{"formula": "orthorhombic TiNbAl4(010) surface", "sg": "Amm2, orthorhombic", "case": "5.9 Å film", "xc": "DFT-PBEsol", "calculated electronic band gap [eV]": 0.00}
{"formula": "tetragonal Li2PtH4", "sg": "I4/mmm, tetragonal", "xc": "DFT-PBE", "effective mass of electrons [m_e]": 0.37}
{"formula": "ThPd2Si2", "case": "(100) film, about 10 Å thick, with Ni for the outermost Pd", "xc": "DFT-PBEsol", "DOS near EF (about ±0.2 eV) [states/eV per atom]": 0.722}
{"formula": "SiS2", "case": "In-for-Si substitution in a sheet, 1 in 8", "xc": "DFT-PBE", "energy of substitution [eV]": 1.94}